Calculated properties

According to scalar-relativistic MP2, an isolated system of one neutral scandium atom and one neutral lutetium atom (lowest electronic state found, relative to the separate atoms) (remark: not checked against measurements) has a two-body interaction energy at 1 Å separation of 128.1 eV, a two-body interaction energy at 1.1 Å separation of 81.50 eV, a two-body interaction energy at 1.2 Å separation of 52.40 eV, a two-body interaction energy at 1.3 Å separation of 33.96 eV, a two-body interaction energy at 1.8 Å separation of 3.175 eV and a two-body interaction energy at 2 Å separation of 0.828 eV.
At the scalar-relativistic r²SCAN level, an isolated pair of neutral Ag and Pt atoms (lowest electronic state found, relative to the separate atoms) (remark: not checked against measurements; lacks spin-orbit coupling, which matters here) shows a two-body interaction energy at 1.8 Å separation of 5.594 eV, a two-body interaction energy at 2 Å separation of 0.462 eV, a two-body interaction energy at 2.2 Å separation of -1.511 eV and a two-body interaction energy at 2.4 Å separation of -2.199 eV.
At the scalar-relativistic ωB97M-V level, an isolated system of one neutral nitrogen atom and one neutral krypton atom (lowest electronic state found, relative to the separate atoms) (remark: not checked against measurements) shows a two-body interaction energy at 2.6 Å separation of 0.269 eV, a two-body interaction energy at 2.8 Å separation of 0.117 eV, a two-body interaction energy at 3 Å separation of 0.043 eV and a two-body interaction energy at 3.25 Å separation of 0.005 eV.
At the scalar-relativistic LDA level, an isolated pair of neutral Li and Pt atoms (lowest electronic state found, relative to the separate atoms) (remark: not checked against measurements) shows a two-body interaction energy at 0.4 Å separation of 726.2 eV, a two-body interaction energy at 0.45 Å separation of 518.5 eV, a two-body interaction energy at 0.5 Å separation of 377.2 eV and a two-body interaction energy at 0.6 Å separation of 209.5 eV.
At the scalar-relativistic Hartree-Fock level, an isolated pair of neutral He and Ag atoms (lowest electronic state found, relative to the separate atoms) (remark: not checked against measurements) shows a two-body interaction energy at 0.07 Å separation of 10980.7 eV, a two-body interaction energy at 0.1 Å separation of 6374.8 eV, a two-body interaction energy at 0.125 Å separation of 4396.3 eV, a two-body interaction energy at 0.15 Å separation of 3189.3 eV, a two-body interaction energy at 0.2 Å separation of 1881.8 eV and a two-body interaction energy at 0.25 Å separation of 1224.2 eV.
At the scalar-relativistic r²SCAN level, an isolated system of one neutral nitrogen atom and one neutral oxygen atom (lowest electronic state found, relative to the separate atoms) (remark: not checked against measurements) shows a two-body interaction energy at 0.05 Å separation of 11573.7 eV, a two-body interaction energy at 0.07 Å separation of 7406.7 eV, a two-body interaction energy at 0.1 Å separation of 4436.8 eV, a two-body interaction energy at 0.125 Å separation of 3121.5 eV, a two-body interaction energy at 0.15 Å separation of 2289.1 eV and a two-body interaction energy at 0.2 Å separation of 1344.5 eV.
At the scalar-relativistic CCSD(T) level, an isolated system of one neutral fluorine atom and one neutral hafnium atom (lowest electronic state found, relative to the separate atoms) (remark: not checked against measurements) shows a two-body interaction energy at 0.5 Å separation of 937.8 eV, a two-body interaction energy at 0.6 Å separation of 509.0 eV and a two-body interaction energy at 0.7 Å separation of 281.8 eV.
At the scalar-relativistic MP2 level, an isolated system of one neutral ruthenium atom and one neutral rhenium atom (lowest electronic state found, relative to the separate atoms) (remark: not checked against measurements; lacks spin-orbit coupling, which matters here; less sure, as one determinant describes the pair poorly) shows a two-body interaction energy at 1.8 Å separation of -1.941 eV.
At the scalar-relativistic PBE0 level, an isolated system of one neutral oxygen atom and one neutral technetium atom (lowest electronic state found, relative to the separate atoms) (remark: not checked against measurements) shows a two-body interaction energy at 1 Å separation of 32.05 eV, a two-body interaction energy at 1.1 Å separation of 15.57 eV, a two-body interaction energy at 1.2 Å separation of 5.930 eV, a two-body interaction energy at 1.3 Å separation of 0.386 eV, a two-body interaction energy at 1.4 Å separation of -2.567 eV and a two-body interaction energy at 1.5 Å separation of -4.009 eV.
According to scalar-relativistic ωB97M-V, an isolated system of one neutral carbon atom and one neutral gallium atom (lowest electronic state found, relative to the separate atoms) (remark: not checked against measurements) has a two-body interaction energy at 0.4 Å separation of 763.9 eV, a two-body interaction energy at 0.45 Å separation of 543.6 eV, a two-body interaction energy at 0.5 Å separation of 389.3 eV, a two-body interaction energy at 0.6 Å separation of 210.5 eV, a two-body interaction energy at 0.7 Å separation of 121.9 eV and a two-body interaction energy at 0.8 Å separation of 74.18 eV.
According to scalar-relativistic ωB97M-V, an isolated system of one neutral zinc atom and one neutral niobium atom (lowest electronic state found, relative to the separate atoms) (remark: not checked against measurements) has a two-body interaction energy at 1.3 Å separation of 36.40 eV, a two-body interaction energy at 1.4 Å separation of 24.36 eV, a two-body interaction energy at 1.5 Å separation of 16.54 eV, a two-body interaction energy at 1.6 Å separation of 11.16 eV, a two-body interaction energy at 1.8 Å separation of 4.884 eV and a two-body interaction energy at 2 Å separation of 1.893 eV.
At the scalar-relativistic ωB97M-V level, an isolated pair of neutral Ar and Hf atoms (lowest electronic state found, relative to the separate atoms) (remark: not checked against measurements; lacks spin-orbit coupling, which matters here) shows a two-body interaction energy at 1.6 Å separation of 14.66 eV, a two-body interaction energy at 1.8 Å separation of 7.028 eV, a two-body interaction energy at 2 Å separation of 3.418 eV, a two-body interaction energy at 2.2 Å separation of 1.721 eV, a two-body interaction energy at 2.4 Å separation of 0.895 eV and a two-body interaction energy at 2.6 Å separation of 0.505 eV.
According to scalar-relativistic r²SCAN, an isolated system of one neutral chromium atom and one neutral hafnium atom (lowest electronic state found, relative to the separate atoms) (remark: not checked against measurements) has a two-body interaction energy at 0.7 Å separation of 638.1 eV, a two-body interaction energy at 0.8 Å separation of 357.3 eV and a two-body interaction energy at 0.9 Å separation of 204.1 eV.
According to scalar-relativistic LDA, an isolated system of one neutral rhodium atom and one neutral cesium atom (lowest electronic state found, relative to the separate atoms) (remark: not checked against measurements) has a two-body interaction energy at 1.4 Å separation of 39.00 eV, a two-body interaction energy at 1.5 Å separation of 22.99 eV, a two-body interaction energy at 1.6 Å separation of 12.68 eV, a two-body interaction energy at 1.8 Å separation of 1.905 eV, a two-body interaction energy at 2 Å separation of -2.113 eV and a two-body interaction energy at 2.2 Å separation of -3.193 eV.
At the scalar-relativistic r²SCAN level, an isolated system of one neutral beryllium atom and one neutral rhenium atom (lowest electronic state found, relative to the separate atoms) (remark: not checked against measurements; lacks spin-orbit coupling, which matters here) shows a two-body interaction energy at 1.3 Å separation of 8.728 eV, a two-body interaction energy at 1.4 Å separation of 5.182 eV, a two-body interaction energy at 1.5 Å separation of 2.772 eV, a two-body interaction energy at 1.6 Å separation of 1.158 eV, a two-body interaction energy at 1.8 Å separation of -0.466 eV and a two-body interaction energy at 2 Å separation of -0.994 eV.
According to scalar-relativistic PBE0, an isolated system of one neutral palladium atom and one neutral lanthanum atom (lowest electronic state found, relative to the separate atoms) (remark: not checked against measurements) has a two-body interaction energy at 1.4 Å separation of 36.13 eV, a two-body interaction energy at 1.5 Å separation of 21.22 eV, a two-body interaction energy at 1.6 Å separation of 11.75 eV, a two-body interaction energy at 1.8 Å separation of 1.858 eV, a two-body interaction energy at 2 Å separation of -1.899 eV and a two-body interaction energy at 2.2 Å separation of -3.095 eV.
At the scalar-relativistic CCSD(T) level, an isolated system of one neutral fluorine atom and one neutral calcium atom (lowest electronic state found, relative to the separate atoms) (remark: not checked against measurements) shows a two-body interaction energy at 1.5 Å separation of -1.715 eV and a two-body interaction energy at 1.6 Å separation of -3.494 eV.
According to scalar-relativistic ωB97M-V, an isolated system of one neutral lithium atom and one neutral xenon atom (lowest electronic state found, relative to the separate atoms) (remark: not checked against measurements) has a two-body interaction energy at 2.4 Å separation of 0.534 eV, a two-body interaction energy at 2.6 Å separation of 0.332 eV, a two-body interaction energy at 2.8 Å separation of 0.220 eV, a two-body interaction energy at 3 Å separation of 0.151 eV, a two-body interaction energy at 3.25 Å separation of 0.097 eV and a two-body interaction energy at 3.5 Å separation of 0.065 eV.
According to scalar-relativistic MP2, an isolated system of one neutral aluminum atom and one neutral krypton atom (lowest electronic state found, relative to the separate atoms) (remark: not checked against measurements) has a two-body interaction energy at 1.2 Å separation of 48.39 eV, a two-body interaction energy at 1.3 Å separation of 33.72 eV, a two-body interaction energy at 1.4 Å separation of 23.41 eV, a two-body interaction energy at 1.5 Å separation of 16.27 eV, a two-body interaction energy at 1.6 Å separation of 11.36 eV and a two-body interaction energy at 1.8 Å separation of 5.680 eV.
At the scalar-relativistic ωB97M-V level, an isolated system of one neutral cobalt atom and one neutral germanium atom (lowest electronic state found, relative to the separate atoms) (remark: not checked against measurements) shows a two-body interaction energy at 2 Å separation of -1.433 eV.
According to scalar-relativistic Hartree-Fock, an isolated system of one neutral oxygen atom and one neutral magnesium atom (lowest electronic state found, relative to the separate atoms) (remark: not checked against measurements) has a two-body interaction energy at 0.07 Å separation of 12400.4 eV, a two-body interaction energy at 0.1 Å separation of 7352.9 eV, a two-body interaction energy at 0.125 Å separation of 5160.9 eV, a two-body interaction energy at 0.15 Å separation of 3811.1 eV, a two-body interaction energy at 0.2 Å separation of 2307.7 eV and a two-body interaction energy at 0.25 Å separation of 1513.1 eV.
According to scalar-relativistic ωB97M-V, an isolated system of one neutral helium atom and one neutral lutetium atom (lowest electronic state found, relative to the separate atoms) (remark: not checked against measurements) has a two-body interaction energy at 1.4 Å separation of 4.605 eV, a two-body interaction energy at 1.5 Å separation of 3.092 eV, a two-body interaction energy at 1.6 Å separation of 2.104 eV, a two-body interaction energy at 1.8 Å separation of 1.050 eV, a two-body interaction energy at 2 Å separation of 0.603 eV and a two-body interaction energy at 2.2 Å separation of 0.393 eV.
According to scalar-relativistic LDA, the isolated neutral Sr–Sr diatomic system (lowest electronic state found, relative to the separate atoms) (remark: not checked against measurements) has a two-body interaction energy at 2.2 Å separation of 4.279 eV, a two-body interaction energy at 2.4 Å separation of 2.796 eV, a two-body interaction energy at 2.6 Å separation of 2.010 eV, a two-body interaction energy at 2.8 Å separation of 1.574 eV, a two-body interaction energy at 3 Å separation of 1.097 eV and a two-body interaction energy at 3.25 Å separation of 0.682 eV.
At the scalar-relativistic ωB97M-V level, an isolated system of one neutral neon atom and one neutral cobalt atom (lowest electronic state found, relative to the separate atoms) (remark: not checked against measurements) shows a two-body interaction energy at 1 Å separation of 43.02 eV, a two-body interaction energy at 1.1 Å separation of 26.64 eV, a two-body interaction energy at 1.2 Å separation of 16.44 eV, a two-body interaction energy at 1.3 Å separation of 10.18 eV, a two-body interaction energy at 1.4 Å separation of 6.469 eV and a two-body interaction energy at 1.5 Å separation of 4.261 eV.